First-principles data

At the r2SCAN level, a regular Ge-Ge bond near the interface of nitrided GeO2 on Ge(001) (1.1 Å into the Ge from interface 2) (remark: one site in one model; one charge is only metastable; the same calculation in HSE06 missed its lab check) shows a Fermi energy relative to the Ge VBM at which charge states +2 and 0 are equally stable of -0.72 eV.